With SevenNet-0+D3(BJ) (machine-learned potential), we obtain for tetragonal AlSc2YN4 [I-4m2, #119] (+1.5% uniaxial strain along [100]) an energy relative to the unstrained cell of 2.138 meV/atom and a uniaxial stress, positive in tension of 3.881 GPa.

With PBEsol, we obtain for SnSi5C2Ge4 [Pm] (-1.5% biaxial strain in the (001) plane, other dimensions held) (remark: doubtful) a density of states within about 0.4 eV of the Fermi level of 0.206 states/eV per atom and an energy relative to the unstrained cell of 5.641 meV/atom.

With PET-MAD-S 1.6+D3(BJ) (machine-learned potential), we obtain for rhombohedral ZnSiN2 [R3m, #160] a shear modulus (Hill average) of 100.0 GPa, a Young's modulus (Hill average) of 255.8 GPa, an elastic constant C11 of 355.1 GPa, an elastic constant C12 of 116.0 GPa, an elastic constant C13 of 99.86 GPa and an elastic constant C33 of 387.1 GPa.

With SCAN, we obtain for rhombohedral NbSiC2 [R3m, #160] a density of states within about 0.4 eV of the Fermi level of 0.378 states/eV per atom.